First-principles data

At the PBE0-D3(BJ)/SMD//B3LYP-D4 level, the aqueous cleavage of the B-O bond of B(OH)2-OSi(OH)3 (a cluster model of borosilicate glass) by OH⁻ (4 further explicit waters, etchant at 1 mol/L, associative path) (remark: this method missed its lab check) shows a Gibbs energy of the reactant complex relative to the separated reactants (25 °C) of -30.5 kJ/mol, a Gibbs energy of the first transition state relative to the separated reactants (B-O forms and H transfer, 25 °C) of 7.7 kJ/mol, a Gibbs energy of the intermediate relative to the separated reactants (adduct, 25 °C) of -31.1 kJ/mol, a Gibbs energy of the second transition state relative to the separated reactants (B-O breaks, 25 °C) of 10.9 kJ/mol and a Gibbs energy of the product complex relative to the separated reactants (25 °C) of -26.9 kJ/mol.

According to ωB97M-V/C-PCM//B3LYP-D4, the aqueous cleavage of the Zn-O bond of Zn(OH)(H2O)2-OSn(OH)3 (a cluster model of an oxide of In, Ga, Zn or Sn, such as IGZO or ITO) by F⁻ (3 further explicit waters, etchant at 1 mol/L, a path on which the metal first binds the new group) (remark: this method missed its lab check; includes the metal's uptake of water; the metal may hold too few waters; forms with a further bridge, which can be much lower, were left out) has a Gibbs energy of the reactant complex relative to the separated reactants (25 °C) of -100.9 kJ/mol and a Gibbs energy of the first transition state relative to the separated reactants (Zn-F forms, 25 °C) of -86.8 kJ/mol.